{"compound": "titanium sesquisulfide", "space_group": "No. 194", "method": "r²SCAN+rVV10", "remark": "the magnetic order is undecided", "total magnetic moment per atom [μB/atom]": 0.00}
{"compound": "Sc8C2N3", "space_group": "No. 12", "method": "r²SCAN", "total magnetic moment per atom [μB/atom]": 0.00}
{"compound": "Os4Th3Si4", "space_group": "No. 71", "method": "r²SCAN", "total magnetic moment per atom [μB/atom]": 0.00}
{"compound": "La18OTe35", "space_group": "No. 6", "method": "r²SCAN", "formation enthalpy [eV atom⁻¹]": -1.64}
{"compound": "Pt2IrZr", "space_group": "No. 123", "method": "r²SCAN", "atomic volume [Å³ per atom]": 15.9}
{"compound": "Ac4SbSi2O8Br", "space_group": "No. 11", "method": "r²SCAN+rVV10", "atomic volume [Å³ per atom]": 17.8}
{"compound": "Y5Th2Sc2", "space_group": "Cmcm", "method": "r²SCAN+rVV10", "remark": "the magnetic order is undecided", "maximum local magnetic moment [μ_B]": 0.19, "saturation magnetization [T]": 0.06, "abs((N_↑ − N_↓)/(N_↑ + N_↓)) at EF [%]": 4, "energy of the lowest non-ferromagnetic order relative to the ferromagnetic state [meV per magnetic atom]": -1}
{"compound": "BeMgO2", "space_group": "No. 122", "method": "r²SCAN", "total magnetic moment per atom [μB/atom]": 0.00}
{"compound": "PbF3", "space_group": "No. 31", "method": "HSE06+D3", "total magnetic moment per atom [μB/atom]": 0.00}
{"compound": "Co3Al4", "space_group": "R-3m", "system": "(0001) surface, slab: large", "method": "learned potential, on a structure that it relaxed and DFT didn't", "E_ads(C) from an ML potential on its own relaxed geometry without DFT relaxation [eV]": 2.16, "E_ads(O) from an ML potential on its own relaxed geometry without DFT relaxation [eV]": -0.75, "ΔE_C* − ΔE_O* (ML potential, geometry relaxed by the same potential and not by DFT) [eV]": 2.91}
{"compound": "Ho2SeS2", "space_group": "No. 15", "method": "r²SCAN+rVV10", "remark": "4f moments left out", "total magnetic moment per atom [μB/atom]": 0.00}
{"compound": "SbSiTe3", "space_group": "No. 148", "system": "neutral vacancy on the antimony sublattice (VSb)", "method": "r²SCAN+rVV10", "vacancy-induced change in total magnetic moment [μ_B]": 0.00}
{"compound": "Fe3GaB", "space_group": "R-3m", "method": "r²SCAN", "total magnetic moment per atom [μB/atom]": 0.00}
{"compound": "Rh6GeAs3", "space_group": "No. 187", "system": "helium interstitial (He_i)", "method": "r²SCAN", "remark": "in a cell of 20 atoms", "binding energy of a single interstitial He atom [eV]": -0.39, "excess volume of the cell with one added He atom over the pristine cell [Å3]": 1.4}
{"compound": "CsTi4W6In4", "space_group": "P4/mmm", "method": "PBEsol", "formation enthalpy [eV atom⁻¹]": -0.04}
{"compound": "NiCa6Ge5", "space_group": "No. 11", "method": "PBEsol", "total magnetic moment per atom [μB/atom]": 0.00}
{"compound": "AlZrTe", "space_group": "P4/nmm", "method": "r²SCAN+rVV10", "atomic volume [Å³ per atom]": 22.2}
{"compound": "W2MgCaO8", "space_group": "No. 12", "method": "HSE06", "total magnetic moment per atom [μB/atom]": 0.00}
{"compound": "ZnZr", "space_group": "No. 221", "method": "r²SCAN", "formation enthalpy [eV atom⁻¹]": -0.32}
{"compound": "Mg3Te2Se", "space_group": "No. 9", "method": "r²SCAN+rVV10", "CBM effective mass [m_0]": 0.21}
{"compound": "Al14Ca13", "space_group": "No. 12", "method": "r²SCAN", "atomic volume [Å³ per atom]": 25.8}
{"compound": "PtNi3Mg2", "space_group": "No. 166", "method": "r²SCAN", "bulk modulus K [GPa]": 147}
{"compound": "Au3Cu6Si", "space_group": "No. 12", "method": "r²SCAN", "formation enthalpy [eV atom⁻¹]": -0.02}
{"compound": "Ba4Ge3O10", "space_group": "C2", "method": "r²SCAN", "weighted surface energy of the Wulff shape [J m⁻²]": 0.60, "flatness of the minimum-surface-energy crystal shape": 1.43}
{"compound": "MgPH", "space_group": "No. 40", "method": "HSEsol", "total magnetic moment per atom [μB/atom]": 0.00}
{"compound": "Al2CuSbTe2", "space_group": "No. 119", "method": "r²SCAN+rVV10", "atomic volume [Å³ per atom]": 27.8}
{"compound": "Pd2TbCaP2", "space_group": "No. 194", "system": "(11-28) surface", "method": "r²SCAN", "surface formation energy [J m⁻²]": 1.16}
{"compound": "B20 rhodium monosilicide", "system": "(100) surface", "method": "r²SCAN", "WF [eV]": 4.55}
{"compound": "CaBi2O4", "space_group": "P42/mbc", "method": "r²SCAN, averaged at 300 K, over all directions", "⟨mh*⟩ [m_0]": 2.51}
{"compound": "stannite HgCu2GeTe4", "method": "r²SCAN", "atomic volume [Å³ per atom]": 28.7}
{"compound": "Au4Ti4C3", "space_group": "No. 123", "method": "r²SCAN", "remark": "the magnetic order is undecided", "maximum local magnetic moment [μ_B]": 0.63, "saturation magnetization [T]": 0.06, "abs((N_↑ − N_↓)/(N_↑ + N_↓)) at EF [%]": 17, "energy of the lowest non-ferromagnetic order relative to the ferromagnetic state [meV per magnetic atom]": 1}
{"compound": "GaV3Si5", "space_group": "No. 152", "system": "(02-21) surface", "method": "r²SCAN", "WF [eV]": 4.50}